Computed values

Within evGW0@r2SCAN, triclinic GaAsSSe₃ (space group P1) is found to have a calculated minimum direct energy gap of 2.448 eV.
Within vdW-DF2, tetragonal Ca₃AsBrCl₂ (space group P4/mmm) is found to have a harmonic average of the effective mass of holes over crystal directions of 0.408 m₀, a shear modulus (VRH average) of 24.41 GPa, a Young's modulus (Voigt–Reuss–Hill average) of 60.13 GPa, an elastic tensor component C11 of 82.09 GPa and an elastic tensor component C12 of 12.68 GPa.
orthorhombic CsHO (space group Cmc2₁) was studied in PBEsol (remark: doubtful: it relaxed to a cell whose proportions differ from the given one's by over 8%), where its orientationally averaged electronic relative permittivity εr,∞ equals 3.120 and its static refractive index n(0) averaged over directions equals 1.766.
Within PBEsol, tetragonal ordered In₀.₂₅Ga₀.₅Al₀.₂₅Sb (space group I-4) (remark: without LO-TO splitting) is found to have an ω_max(Γ) of 299 cm⁻¹.
Within r2SCAN, Na2TiTeO6 (space group R-3) is found to have a formation enthalpy of -2.1 eV per atom.
tetragonal Ta₂Ge (space group I4/mcm) was studied in rMS-RPBEl, where its calculated band gap equals 0.0 eV. In experiments on Ta2Ge (phase not stated), the band gap is 0 eV (a metal, no gap).
Within r2SCAN+D3(BJ), SrInAgSe3 (space group Cmcm) is found to have a formation enthalpy of -1.0 eV per atom.
Within rVV10, CaO4Br2 (space group Ccce) is found to have a volume per atom of 16 Å³ per atom.
Within r2SCAN+D3(BJ), monoclinic ordered AlI₀.₅Br₀.₅ (space group C2/m) (remark: without LO-TO splitting) is found to have an ω_max(Γ) of 497 cm⁻¹.
rhombohedral Ba₂OsBiO₆ (space group R-3) (uniaxial strain ∥ [1-100]: +1.5%) was studied in HSE06 (remark: not the ground state), where its lowest zone-center optical phonon frequency (negative if imaginary) equals 55.89 cm⁻¹.
rhombohedral CsClF₆ (space group R-3) ((0001) biaxial strain, ε = +0.8%) was studied in optB88-vdW, where its calculated minimum direct energy gap equals 3.252 eV.
tetragonal Ba₂VO₄ (space group I4/mmm) (+3% biaxial strain parallel to (100), zero out-of-plane strain) was studied in MACE-MPA-0 (machine-learned potential) (remark: without LO-TO splitting), where its ω_max(Γ) equals 465 cm⁻¹.
hexagonal Cr₃N (space group P-6m2) was studied in WC, where its electronic DOS in a window of about ±0.2 eV centered on the Fermi energy equals 1.245 states/eV per atom, its mean carrier speed at the Fermi energy equals 1.986 10⁵ m/s, its spin polarisation of the electronic states near the Fermi level equals -7.84 % and its maximum spin magnetic moment on a single atom equals 0.444 μB.
Within PET-OMat-S (machine-learned potential), trigonal In₄N₂PBi (space group P3m1) (remark: doubtful: the cell is unstable against strain in DFT) is found to have an elastic tensor component C44 of 9.67 GPa, a polycrystalline Poisson's ratio ν (Hill average) of 0.370, an aggregate compressional wave velocity VP of 3.372 km s⁻¹, a shear sound speed (polycrystalline) of 1.530 km s⁻¹ and a θD from elastic constants of 180.7 K.
tetragonal Na₂AuPO₄ (space group I-42m) (fixed Na₂AgPO₄ cell) was studied in r2SCAN+D3(BJ)-ATM, where its orientationally averaged electronic relative permittivity εr,∞ equals 3.400 and its static refractive index n(0) averaged over directions equals 1.844.
tetragonal Mg₂ZnNi (space group P4/mmm) was studied in r2SCAN, where its ρ0λ along c equals 9.201 10⁻¹⁶ Ω m².
hexagonal Cd₂MnS₃ (space group P6₃mc) was studied in PBEsol (remark: not the ground state), where its lowest zone-center optical phonon frequency (negative if imaginary) equals 25.34 cm⁻¹.
Within PBEsol, tetragonal ZnAlBO₄ (space group I-4) is found to have a conduction-band effective mass of 0.43 m₀.
Within PBEsol, TiNbAu (space group P4/nmm) (at 4 GPa) is found to have a volume per atom of 16 Å³ per atom.
Within HSE06, orthorhombic Rb₂PdF₃Cl (space group Amm2) is found to have a conduction-band effective mass of 1.89 m₀.
monoclinic FeCo₂Ni₅ (space group P2/m) was studied in LDA, where its magnetic moment equals 1.1 Bohr magnetons per atom.
Within LDA, HfPt2Au (space group I4/mmm) is found to have a calculated band gap of 0.0 eV.
orthorhombic PtZn₃ (space group Pmm2) was studied in r2SCAN, where its calculated band gap equals 0.0 eV.
monoclinic La₂YO₃ (space group C2/m) was studied in r2SCAN, where its calculated band gap equals 0.0 eV.
rhombohedral Cs₂AuCl (space group R3m) was studied in PBEsol, where its formation enthalpy equals -1.0 eV per atom.
cubic Mo₃Pd (space group Pm-3n) was studied in PBEsol, where its calculated band gap equals 0.0 eV.
Within HSE06, tetragonal Ag₂Cu₂TiTe₄ (space group I-42m) ((001) biaxial strain, ε = +1.5%) is found to have a strain perpendicular to the (001) plane of -1.498 %.
Within PBEsol, InGaO₃ II (uniaxial strain ∥ [11-20]: -1.5%) is found to have a strain energy Es of 1.499 meV atom⁻¹ and a σ (uniaxial, tension positive) of -2.791 GPa.
triclinic ZnIn₃AsSe₄ (space group P1) was studied in PBEsol+D3, where its volume per atom equals 26 Å³ per atom.
VPd2Au (space group P4/mmm) was studied in SevenNet-0 (machine-learned potential), where its incompressibility equals 177 GPa.
orthorhombic TaV₂C (space group Cmcm) was studied in PBEsol, where its volume per atom equals 12 Å³ per atom.
Within HSE12s, cubic TaNiSi (space group F-43m) is found to have an incompressibility of 209 GPa.